{"formula": "Na2H2NCl", "sg": "Pm, No. 6", "xc": "GGA-PBE", "average first-shell bond length around the N site [Å]": 1.040}